Calculated properties

crystal & symmetry & method & result \\
\hline
tetragonal Ag2 Si2 Tb1 & No. 139 & PBEsol & mean linear thermal expansion at 300 K in the full quasi-harmonic approximation by PBEsol 13.7 10⁻⁶/K \\
cubic La1 Y3 & No. 221 & PBEsol & mean linear thermal expansion at 300 K in the full quasi-harmonic approximation by PBEsol 9.7 10⁻⁶/K; share of the other modes' expansion at 300 K that stiffening modes cancel, by PBEsol 0.0 % \\
hexagonal B2 Fe3 Gd1 & No. 191 & PBEsol & mean linear thermal expansion at 300 K in the full quasi-harmonic approximation by PBEsol 7.3 10⁻⁶/K; share of the other modes' expansion at 300 K that stiffening modes cancel, by PBEsol 1 % \\
Ni4BeB4 & C2/m & PBEsol & mean linear thermal expansion at 300 K in the full quasi-harmonic approximation by PBEsol 9.7 10⁻⁶/K; share of the positive part of the expansion at 300 K that modes with a negative Grüneisen parameter cancel, by PBEsol 0.0 % \\
HoIrGe2 & Immm & PBEsol & mean linear thermal expansion at 300 K in the full quasi-harmonic approximation by PBEsol 8.9 10⁻⁶/K; share of the positive part of the expansion at 300 K that modes with a negative Grüneisen parameter cancel, by PBEsol 1 % \\
tetragonal B4 Gd1 Ir4 & No. 86 & PBEsol & mean linear thermal expansion at 300 K in the full quasi-harmonic approximation by PBEsol 5.6 10⁻⁶/K; share of the other modes' expansion at 300 K that stiffening modes cancel, by PBEsol 0.0 % \\
trigonal Hg1 Na2 Sb2 Sr1 & No. 156 & PBEsol & mean linear thermal expansion at 300 K in the full quasi-harmonic approximation by PBEsol 28.6 10⁻⁶/K; share of the other modes' expansion at 300 K that stiffening modes cancel, by PBEsol 0.0 % \\
hexagonal B1 Sc1 Si1 & No. 187 & PBEsol, fully quasi-harmonic & mean linear thermal expansion at 300 K in the full quasi-harmonic approximation by PBEsol 9.0 10⁻⁶/K \\
hexagonal Bi3 Si1 Th5 & No. 193 & PBEsol & mean linear thermal expansion at 300 K in the full quasi-harmonic approximation by PBEsol 10.0 10⁻⁶/K; share of the other modes' expansion at 300 K that stiffening modes cancel, by PBEsol 0.0 %; mismatch with 8 × 10⁻⁶/K of the mean linear thermal expansion from 300 to 1000 K by PBEsol 1.7 10⁻⁶/K \\
trigonal Cu6 P2 S1 & No. 164 & PBEsol & mean linear thermal expansion at 300 K in the full quasi-harmonic approximation by PBEsol 24.3 10⁻⁶/K; share of the other modes' expansion at 300 K that stiffening modes cancel, by PBEsol 0.0 % \\
tetragonal Ca1 H2 Pd1 & No. 123 & PBEsol, fully quasi-harmonic & mean linear thermal expansion at 300 K in the full quasi-harmonic approximation by PBEsol 15.1 10⁻⁶/K \\
orthorhombic Cu1 Er1 P2 & No. 62 & PBEsol & mean linear thermal expansion at 300 K in the full quasi-harmonic approximation by PBEsol 11.7 10⁻⁶/K; share of the other modes' expansion at 300 K that stiffening modes cancel, by PBEsol 0.0 % \\
SrNbO3 & I4/mcm & PBEsol, fully quasi-harmonic & mean linear thermal expansion at 300 K in the full quasi-harmonic approximation by PBEsol 9.8 10⁻⁶/K \\
hexagonal tantalum dihydride & No. 186 & PBEsol, fully quasi-harmonic & mean linear thermal expansion at 300 K in the full quasi-harmonic approximation by PBEsol 5.5 10⁻⁶/K \\
hexagonal B2 Co3 Gd1 & No. 191 & PBEsol & mean linear thermal expansion at 300 K in the full quasi-harmonic approximation by PBEsol 8.2 10⁻⁶/K; share of the other modes' expansion at 300 K that stiffening modes cancel, by PBEsol 0.0 % \\
rhombohedral Er1 In1 Te2 & No. 166 & PBEsol, fully quasi-harmonic & mean linear thermal expansion at 300 K in the full quasi-harmonic approximation by PBEsol 22.0 10⁻⁶/K \\